DFT results

When the gadolinium silver selenide GdAg3Se3 (#148) is calculated with r2SCAN, the shear modulus is 22 GPa and the Young's modulus E is 56 GPa.
When BaSr7Al12O24Se2 (R3m) is calculated with HSE06, the magnetic moment is 0.00 μB per atom.
When Ta2Ni3Rh3 intermetallic (#47) is calculated with r2SCAN, the mass per unit volume is 13.22 g/cm^3, the signed distance to the hull of all other phases (positive above) is 5 meV per atom, the cohesion energy is 6.27 eV atom⁻¹ and the Fermi-level density of states is 0.51 per eV per atom.
When the (1 5 1) face of LiMg2Ag2 intermetallic (#63) is calculated with r2SCAN, the work function Φ is 3.84 eV.
When CdInAsS (#160) is calculated with G0W0@r2SCAN (with r2SCAN's spin-orbit coupling added), the calculated direct QP gap (G₀W₀+SOC) is 0.91 eV and the calculated difference between the direct and fundamental band gaps (G0W0+SOC) is 0.00 eV.
We ran r2SCAN+rVV10 on the bismuth phosphide BiP5 (#2) and found that its E_f is 0.04 eV atom⁻¹.
When the (10-12) face of hafnium zirconium carbide Hf2ZrC3 (#164) is calculated with r2SCAN, the r2SCAN molecular adsorption energy of H2O is -0.71 eV.
We ran PET-MAD, on structures that it relaxed and DFT didn't on the (0001) face of calcium yttrium nickel germanide CaYNi2Ge2 (#164) (remark: on the Ca side of (0001), with the saddle 0.05 eV below the gas) and found that its dissociative adsorption barrier of gas-phase NH3 (MLIP, on MLIP-relaxed structures) is 0.00 eV.